the reaction HCOOH* → HCOO* + H* on Ru(0001) precovered with 3.1 Me-amd per nm², 1.59 nm² cell, Me-amd: N,N'-dimethylacetamidinate by RPBE//rev-vdW-DF2 (remark: any barrier to entering the layer is left out) => transition-state energy relative to the gas-phase reactant 1.08 eV
HCOOH* → CHOH* + O* on Mo(321) precovered with 9.0 CO/nm², 1.11 nm² cell by r²SCAN+rVV10//rev-vdW-DF2 (remark: the same calculation in rev-vdW-DF2 missed its lab check on clean surfaces' barriers; the layer has a lower arrangement that the search missed; the barrier may be too high, as the path starts above the reactants' lowest state; the layer rearranges into a higher form than its reference, and a lower one may exist; the search may have missed a lower arrangement of the layer; any barrier to entering the layer is left out) => transition-state energy relative to the gas-phase reactant -0.66 eV
the reaction Rh(acac)3* → Rh(acac)2* + acac* on Rh(211) precovered with 11.2 B per nm², 1.78 nm² cell, acac: acetylacetonate by r²SCAN+rVV10//rev-vdW-DF2 (remark: the same calculation in rev-vdW-DF2 missed its lab check on clean surfaces' barriers; the energy of spin polarization is rev-vdW-DF2's; DFT didn't follow the whole path; the slab's lower magnetic state isn't used) => transition-state energy relative to the gas-phase reactant -1.83 eV
reaction Ir(EtCp)(cod)* → Ir(cod)* + (EtCp)* on Ir(111) precovered with 3.7 CO per nm², 1.61 nm² cell, cod: 1,5-cyclooctadiene by rev-vdW-DF2 (remark: this method missed its lab check on clean surfaces' barriers; the barrier may be too high, as the path starts above the reactants' lowest state; any barrier to entering the layer is left out; DFT didn't follow the whole path) => transition-state energy relative to the gas-phase reactant -0.19 eV